Relaxed structures from a DFT study of CoCp2 adsorbed on a free monolayer of h-BN

They can include metastable forms and reference structures, such as a clean host or a free molecule. Learned potentials proposed many of the starting structures, and made any amorphous part.

A slab (B25C10CoH10N25, net moment 1 μB), relaxed in r2SCAN+rVV10 with the first atom held:
71
Lattice="12.5026 0 0 -6.2513 10.8276 0 0 0 21" pbc="T T F"
B 0 1.444 5.028
N 1.25 0.722 5.028
N 3.75 0.722 5.015
N 6.251 0.722 5.007
N 8.751 0.722 5.019
N 11.252 0.722 5.029
B 2.5 1.444 5.023
B 5 1.444 5.015
B 7.501 1.444 5.016
B 10.002 1.444 5.022
N -0.001 2.888 5.016
N 2.5 2.888 5.016
N 5 2.887 5.018
N 7.501 2.888 5.019
N 10.002 2.888 5.016
B -1.25 3.609 5.005
B 1.25 3.609 5.007
B 3.75 3.609 5.015
B 6.25 3.609 5.019
B 8.751 3.609 5.015
N -1.25 5.053 4.989
N 1.25 5.053 4.981
N 3.75 5.053 5.006
N 6.251 5.053 5.018
N 8.752 5.053 5.01
B -2.501 5.775 4.994
B 0 5.776 4.979
B 2.5 5.774 4.99
B 5 5.775 5.014
B 7.501 5.775 5.014
N -2.501 7.219 4.986
N 0 7.219 4.972
N 2.5 7.218 4.996
N 5.001 7.219 5.017
N 7.501 7.219 5.013
B -3.752 7.941 5.002
B -1.25 7.941 4.977
B 1.249 7.94 4.988
B 3.751 7.941 5.011
B 6.251 7.941 5.02
N -3.751 9.384 5.011
N -1.25 9.384 4.981
N 1.249 9.384 4.997
N 3.75 9.384 5.019
N 6.251 9.384 5.026
B -5.001 10.107 5.024
B -2.501 10.106 5.006
B -0.001 10.107 4.991
B 2.5 10.106 5.012
B 5.001 10.106 5.026
H -0.39 4.941 7.592
H 1.89 6.383 7.58
H -2.16 7.893 7.591
H 0.161 9.265 7.625
C 1.359 6.023 8.448
C 0.173 5.265 8.453
C -1.621 8.228 8.464
C -0.407 8.939 8.483
Co -0.122 7.107 9.446
C -0.215 5.089 9.823
C 1.732 6.273 9.818
C -1.964 7.932 9.826
C -0.023 9.13 9.86
H 2.598 6.835 10.136
H -2.828 7.369 10.145
H -1.103 4.575 10.16
H 0.868 9.639 10.193
C 0.8 5.631 10.664
C -1.024 8.573 10.686
H 0.796 5.644 11.742
H -1.021 8.542 11.764

A slab (B25C10CoH10N25, net moment 1 μB), relaxed in r2SCAN+rVV10 with the first atom held:
71
Lattice="12.5026 0 0 -6.2513 10.8276 0 0 0 21" pbc="T T F"
B 0 1.444 5.028
N 1.25 0.721 5.043
N 3.751 0.72 5.046
N 6.251 0.72 5.043
N 8.752 0.721 5.036
N 11.252 0.721 5.036
B 2.501 1.443 5.04
B 5.001 1.442 5.043
B 7.502 1.443 5.035
B 10.002 1.444 5.022
N 0 2.886 5.005
N 2.5 2.886 5.033
N 5.001 2.886 5.041
N 7.502 2.886 5.027
N 10.002 2.886 4.995
B -1.251 3.611 4.989
B 1.249 3.609 5.009
B 3.751 3.608 5.035
B 6.252 3.608 5.032
B 8.753 3.609 5.001
N -1.25 5.051 4.956
N 1.251 5.051 4.992
N 3.751 5.051 5.032
N 6.251 5.051 5.03
N 8.751 5.051 4.986
B -2.499 5.772 4.985
B -0.002 5.772 4.988
B 2.499 5.773 5.016
B 5.001 5.773 5.035
B 7.503 5.772 5.014
N -2.5 7.217 4.998
N 0 7.217 4.995
N 2.501 7.217 5.026
N 5.001 7.217 5.04
N 7.502 7.217 5.03
B -3.749 7.938 5.021
B -1.25 7.937 5.008
B 1.249 7.938 5.018
B 3.75 7.939 5.038
B 6.252 7.939 5.04
N -3.751 9.382 5.039
N -1.25 9.382 5.033
N 1.25 9.382 5.035
N 3.751 9.383 5.043
N 6.251 9.383 5.046
B -5.001 10.104 5.043
B -2.5 10.104 5.039
B 0 10.104 5.037
B 2.5 10.104 5.039
B 5.001 10.105 5.043
H 9.313 3.769 8.166
C -2.311 4.395 8.17
C -0.086 5.079 8.2
H 0.992 5.058 8.23
C -2.283 5.803 8.205
C -0.904 6.227 8.231
H -3.141 6.459 8.207
H -0.637 2.912 8.287
C -0.954 3.944 8.256
H -0.566 7.253 8.254
Co -1.336 5.09 9.913
H -3.134 6.538 11.549
H -0.785 2.891 11.561
C -1.059 3.935 11.585
H 9.203 3.854 11.6
C -2.396 4.442 11.629
C -2.306 5.847 11.586
C -0.911 6.213 11.609
H -0.529 7.222 11.59
C -0.145 5.033 11.663
H 0.931 4.964 11.665
